## InGa2Al2P5 in I-4m2, on the lattice of InGa2Al2As5
DFT (r2SCAN) results
mean nearest-neighbour (NN) spacing: 2.478 Å
average distance from the P site to its 4 nearest neighbors: 2.495 Å

## AlIn5P6 in P-31m
hybrid DFT (HSE06) results
theoretical band gap: 0.0 eV

## BaAu2 in P6/mmm
DFT (LDA) results
remark: doubtful
average Fermi velocity: 6.337 10⁵ m/s

## MgAgAuGeS4 in I-4
SG4 results
m_h* (harmonic average over directions): 0.503 mₑ

## Ba5In in P4/mmm
DFT (r2SCAN) results
formation enthalpy: -0.2 eV atom⁻¹

## GeH (germanium monohydride) in R-3m
r²SCAN+D3(BJ) results
volume per atom: 16 A^3/atom

## RhNiAl2 in Fm-3m
BEEF-vdW results
lowest optical phonon frequency at Γ (imaginary shown as negative): 164.6 1/cm

## CoSi in Pnma, +1% uniaxial strain along [010]
hybrid DFT (HSE06) results
theoretical band gap: 0.0 eV

## Ba2ZnAl7 in P-4m2
DFT (PBEsol) results
formation enthalpy: -0.2 eV atom⁻¹

## In2Ga2AsSbP2 in Pm, under 2 GPa pressure
PET-OMAD-S (machine-learned potential) results
remark: without LO-TO splitting
top zone-centre optical mode: 364 1/cm

## Zn2NiCu in P4/mmm
DFT (r2SCAN) results
bulk resistivity × MFP, basal plane: 9.518 10⁻¹⁶ Ω m²
c-axis resistivity scaling figure of merit (ρ_0λ): 6.723 10⁻¹⁶ Ω m²

## AgAuCuSbTe4 in P222
PET-MAD-S 1.6 (machine-learned potential) results
volume per atom: 27 A^3/atom

## K2InBiCl6 in R3, [11-20]–[0001] shear strain: +2.25%
DFT (r2SCAN) results
strain energy E_s: 0.364 meV/atom
τ: 0.152 GPa

## BePb2S3 in Immm
DFT (PBEsol) results
lowest optical phonon frequency at Γ (imaginary shown as negative): -284.6 1/cm

## Mg3HgO4 in Cmmm
DFT (PBEsol) results
remark: doubtful
m_h* (harmonic average over directions): 1.114 mₑ

## MgCa2F6 in P-31m, +3% strain along [0001], no Poisson relaxation
DFT (r2SCAN) results
static relative permittivity: 7

## Zr3N2 in R-3m, under 1.5 GPa pressure
r²SCAN+SOC results
volume per atom: 14 A^3/atom

## Ta3Nb2CN4 in P3m1
DFT (PBEsol) results
theoretical band gap: 0.0 eV

## In3AlAs4 in Pmm2
DFT (LDA) results
remark: without LO-TO splitting
top zone-centre optical mode: 347 1/cm

## KNaLi2Be4P4 in C2/m
hybrid DFT (HSE06) results
average distance between Na and its 12 nearest neighbours: 3.240 Å
average distance between K and its 12 nearest neighbours: 3.253 Å

## TiZr2Zn3 in P4/mmm
PET-OMat-S (machine-learned potential) results
remark: without LO-TO splitting
top zone-centre optical mode: 224 1/cm

## CoBi2O6 in P-31m, +1.6% [0001] uniaxial strain
PBEsol+SOC results
average DOS within approximately ±0.2 eV of the Fermi level: 0.373 states/eV per atom
maximum spin magnetic moment on a single atom: 2.616 μB
magnitude of the largest atomic orbital magnetic moment: 0.165 μB

## TiSi3C4 in Pmm2, +1% equibiaxial strain in (001), other strain components zero
DFT (r2SCAN) results
theoretical band gap: 1.6 eV

## YFe2Ga2C in P4/mmm
DFT (LDA) results
average DOS within approximately ±0.2 eV of the Fermi level: 0.638 states/eV per atom